Task: estimate the r2SCAN meta-GGA result for the (0001) surface of SnTe2 [P-3m1].
Answer: work function 5.36 eV